## monoclinic C5F3BrOS (P21/c)
HSE06+D3 results
calculated smallest direct gap: 4.202 eV

## C4H10N2O4 (Pccn), -1% biaxial strain in the (010) plane
HSE06+D3(BJ) results
calculated smallest direct gap: 7.032 eV

## NaLaSi2O6 (P4/mmm)
HSEsol results
calculated smallest direct gap: 5.744 eV

## tetragonal Ga8P7Sb (I-42m), (001) in-plane biaxial strain of -1.6%
DFT-PBEsol results
calculated smallest direct gap: 1.135 eV

## Ag2InAlSSe3 (P1)
optB86b-vdW+U results
calculated smallest direct gap: 0.683 eV

## triclinic C8H6BrN3O2 (P-1), (001) in-plane biaxial strain of -2.4%
DD-r2SCANH results
calculated smallest direct gap: 5.519 eV

## HfTiO4 (Cmmm), on the lattice of HfGeO4
DD-RSH-CAM results
calculated smallest direct gap: 5.033 eV

## CuAsO4 (C2/m)
HSE06+D3(BJ) results
calculated smallest direct gap: 2.458 eV